[strained cells' levels (r2SCAN, without spin-orbit coupling)] In6WO12 (R-3): electron DP constant = 6.8 eV
[strained cells' levels (r2SCAN, without spin-orbit coupling)] Mg3Te2Se (Cc): electron DP constant = 3.3 eV
[strained cells' levels (r2SCAN, without spin-orbit coupling)] Pb3(AsO4)2 (P21/c): electron DP constant = 1.9 eV
[strained cells' levels (r2SCAN, without spin-orbit coupling)] ZrSnTe4 (Cmc2_1): electron DP constant = 1.3 eV